First-principles data

r²SCAN+rVV10 + harmonic transition-state theory on rescaled rev-vdW-DF2 geometries and vibrations gives bulkward diffusion of S at C54-phase TiSi2(131) (Si/Ti termination) (axes a < b < c, 1.4 S atoms/nm², from its most stable site on the surface to that 2.15 to 4.3 Å deep) (remark: not checked against measurements; rough, as the saddle is mainly a motion of other atoms; the saddle leads to a state with a displaced host atom) a rate constant at 200 °C expressed as log₁₀(k/s⁻¹) of -45.5, a rate constant at 300 °C expressed as log₁₀(k/s⁻¹) of -35.3 and a rate constant at 400 °C expressed as log₁₀(k/s⁻¹) of -28.2.
BEEF-vdW + harmonic transition-state theory on rescaled rev-vdW-DF2 geometries and vibrations gives N penetration into hexagonal MoSi2 through its Si-terminated (10-11) surface (most weakly bound N adatom at a coverage of 5.6 atoms/nm² (4 per cell), the rest remaining adsorbed, from its most stable surface site to its most stable subsurface site within 2.15 Å of the surface) (remark: not checked against measurements; the layer reconstructs the surface, and other reconstructions may be lower; metastable, as a structure with another adatom moved lies lower; a whole plane shifted sideways, so it may depend on the slab's size; a lower route may have been missed; the saddle leads to a state with another adatom moved) a rate constant at 200 °C expressed as log₁₀(k/s⁻¹) of 0.7, a rate constant at 300 °C expressed as log₁₀(k/s⁻¹) of 2.9 and a rate constant at 400 °C expressed as log₁₀(k/s⁻¹) of 4.4.
rev-vdW-DF2 + harmonic transition-state theory gives outward diffusive transport of O at the mixed Si–Ti termination of TiSi(210) (axes b < c < a, the most weakly bound atom of an adsorbed layer of 10.3 O atoms/nm² (10 per cell), with the others left on the surface, from its most stable site up to 2.15 Å deep to that on the surface) (remark: not checked against measurements) a rate constant at 200 °C expressed as log₁₀(k/s⁻¹) of 3.0, a rate constant at 300 °C expressed as log₁₀(k/s⁻¹) of 4.8 and a rate constant at 400 °C expressed as log₁₀(k/s⁻¹) of 6.1.
transition-state theory on r²SCAN+rVV10 predicts that the reaction Si-O + CH3OH → Si-OCH3 + H-O of one molecule with one Si-O bond in a-Zn2SiO4 (one representative site: d(Si–O) = 1.62 Å, attacked Si neighbors 4 O, leaving O neighbors 1 Si + 2 Zn, ∠Si–O–X = 120°, 141° from this bond) (remark: not checked against measurements; a learned potential made the glass; other bonds change too; may be several orders of magnitude too high; the search is unsure in glasses with a metal; includes the molecule's move from another atom, where it may react more easily; rough, as the saddle's unstable mode wasn't resolved; leaves out any barrier to the bond's final parting; no tunnelling or back reaction) has a base-10 logarithm of the unimolecular rate constant in s⁻¹ for reaction of the pre-reactive complex at 25 °C of 11.5.